Calculated properties

PBEsol gives CrCo₃ [Pm3̄m] a unit-cell edge length a of 3.443 Å, an average nearest-neighbor distance ⟨dNN⟩ of 2.435 Å and a mean interatomic distance between cobalt and its 12 nearest neighbouring atoms of 2.435 Å.

r²SCAN predicts that Ni₂Zr₃Ge₄ (010) [C2/m] (slab thickness = 8.0 Å) has a surface energy of 1.59 J m-2.

r²SCAN gives Mg2LaSi2 [I4/mmm] a density of states N(E) averaged over approximately EF ± 0.4 eV of 0.413 states/eV per atom.

r²SCAN predicts that AuAg₅ [P4/mmm] has a formation energy from the elements of -0.03 eV per atom.

r²SCAN predicts that Mg₉In₄ [I4/m] has a density of states N(E) averaged over approximately EF ± 0.4 eV of 0.355 states/eV per atom.

PBEsol gives CdHgS₂ (112̄0) [R3m] (slab thickness = 4.1 Å) a valence band maximum below the vacuum level of 5.73 eV.

r²SCAN gives Ca₃MgLa₂Pt₄ [C222] a formation energy from the elements of -0.84 eV per atom.

PBEsol predicts that Cd substituting for Al in MgLaPt4Al2 [R-3m] (1 in 8) has a density of states N(E) averaged over approximately EF ± 0.4 eV of 0.395 states/eV per atom.